Simulation summary

| Compound | Space group | Method | Theoretical energy band gap [eV] |
|---|---|---|---|
| ScSnSe₃ | R3̄ | r²SCAN+rVV10 | 1.02 |